Simulation summary

Compound & Space group & Theory & Remark & Formation enthalpy [eV atom⁻¹] \\
\hline
rhombohedral Rb$_{3}$TeO$_{3}$F$_{3}$ & R3 & r2SCAN & - & -2.14 \\
trigonal Pt$_{3}$Cd$_{2}$Cu & P-3m1 & OFR2 & - & -0.15 \\
Ba2CaPbSe4 & P2/m & LDA & - & -1.66 \\
LaY2O4I & P4/mmm & r2SCAN+D3(BJ)-ATM & - & -3.49 \\
orthorhombic Ta$_{3}$MoAu$_{2}$ & Amm2 & rSCAN & doubtful: it includes the strain energy of another functional's geometry & -0.07 \\
hexagonal SrPdCu$_{4}$ & P-6m2 & r2SCAN & - & -0.20 \\
HfV3 & Fm-3m & PET-MAD-S 1.6 (machine-learned potential) & - & 0.19 \\
hexagonal TiLi$_{2}$ & P6/mmm & rSCAN & - & 0.39 \\
tetragonal GaAl$_{4}$P$_{5}$ & I-4m2 & r2SCAN & - & -0.70 \\
tetragonal Na$_{2}$CuAsS$_{4}$ & I-42m & LDA & - & -0.56 \\
orthorhombic AlSc$_{2}$In$_{2}$N$_{5}$ & Imm2 & PBEsol & - & -0.93 \\
tetragonal MoTa$_{2}$W$_{3}$ & P4/mmm & r2SCAN & - & -0.10 \\
orthorhombic La$_{2}$PtCuZn$_{4}$ & Amm2 & r2SCAN & - & -0.54 \\
monoclinic CuBi$_{2}$CrO$_{6}$ & C2/m & PBEsol & doubtful & -1.28 \\
tetragonal NbNi$_{2}$Ga & P4/mmm & vdW-DF-cx & - & -0.31 \\
GeSi3 & Cmme & MACE-MPA-0 (machine-learned potential) & - & 0.10 \\
rhombohedral Mg$_{4}$Rh$_{3}$Cu & R-3m & PBEsol & - & -0.35 \\
tetragonal CaPtCuGe$_{2}$ & I-4m2 & LDA & - & -0.61 \\
cubic Nb$_{6}$MoSn & Pm-3 & r2SCAN+SOC & - & -0.14 \\
tetragonal Ni$_{5}$GeAs & P4/mmm & r2SCAN & - & -0.24 \\
tetragonal K$_{2}$AlF$_{5}$ & P4/mmm & SG4 & - & -3.17 \\
orthorhombic GeAl$_{2}$O$_{4}$ & Ama2 & WC & doubtful: it includes the strain energy of another functional's geometry & -2.43 \\
tetragonal TaMo$_{3}$ & P4/mmm & r2SCAN & - & -0.13 \\
orthorhombic TlGaAl$_{3}$As$_{5}$ & Imm2 & r2SCAN+rVV10 & - & -0.41 \\
hexagonal Hf$_{3}$PtAl$_{3}$Si$_{2}$ & P-62m & rVV10 & - & -0.62 \\
tetragonal MgHgSn$_{2}$P$_{4}$ & I-4 & WC & doubtful: it includes the strain energy of another functional's geometry & -0.16 \\
rhombohedral KAuH$_{2}$ & R-3m & PBEsol+D3 & - & -0.12 \\
hexagonal LiICl$_{2}$ & P6$_{3}$/mmc & GAM & - & -0.95 \\
cubic HfTi$_{3}$P$_{4}$ & Pm-3m & PBEsol & - & -1.19 \\
monoclinic Pb$_{3}$SnSe$_{3}$S & Cm & PET-OMat-S (machine-learned potential) & - & -0.53 \\
GdCoSi & P4/nmm & SevenNet-0 (machine-learned potential) & - & -0.77 \\
tetragonal HfIn$_{2}$Zn & I-4m2 & PBEsol & - & -0.07 \\